[PBEsol + Landauer transport] the Pd3Si-terminated Fe2P-type Pd2Si(0001) / 7 atomic planes of Ta-terminated rock-salt TaN(111) / Pd3Si-terminated Fe2P-type Pd2Si(0001) junction, listed from the bottom up, matched at 1:4:1 surface cells, strained by up to 2.7%, each crystal's close-packed rows turned from the last one's by 9° then 9°, the two leads aligned (remark: the same calculation in r2SCAN missed its lab check on sharp joins of pure metals; an idealized interface; a layer is distorted or partly rebuilt; may not be converged; a lower structure may exist): specific resistance = 4.88 fΩ m², average probability of electron reflection = 70.1 %, conductance per area from the Landauer formula = 0.1436 ×10¹⁵ S/m²
[rev-vdW-DF2] splitting of surface-bound AlH(CH₃)₂ into surface-bound Al(CH₃)₂ and H on the Al/Co-terminated (110) face of CoAl already carrying 14.3 adsorbed aluminum atoms per square nanometer, cell cross-section 0.91 nm^2 (remark: this method missed its lab check on clean surfaces' barriers; it may split as it lands): transition-state energy relative to the adsorbed reactant = 0.17 eV
[HSE06 on r²SCAN geometries] amorphous oxide of In and Ga in the atomic ratio 1:2, O atom (neighbours Ga at 1.88 Å (which has 5 O), Ga at 2.01 Å (6 O), In at 2.17 Å (6 O), In at 2.34 Å (6 O); 2.69 Å from the defect) at an O vacancy (charge +2; the missing O was bonded to 1 In and 2 Ga; nearest metals Ga at 2.1 Å, In at 2.1 Å, Ga at 2.2 Å, Ga at 2.6 Å and Ga at 3.4 Å) (remark: such values missed their lab check; a learned potential made the glass): C_Q (e²qQ/h) of ¹⁷O = 0.40 MHz, η_Q = 0.73
[BEEF-vdW on rescaled rev-vdW-DF2 geometries] subsurface interstitial O under the stepped Rh(211) surface, the most weakly bound atom of an adsorbed layer of 9.9 O atoms/nm² (7 per cell), with the others left on the surface, most stable site 2.15 to 4.3 Å deep (remark: the same calculation in rev-vdW-DF2 missed its lab check on pure metals): energy with respect to surface-adsorbed O = 1.83 eV